DFT results

When HfZr2Ti2N5 (Immm) is calculated with PBE (remark: doubtful: it includes the strain energy of another functional's geometry), the ΔH$_{f}$ is -1.90 eV per atom.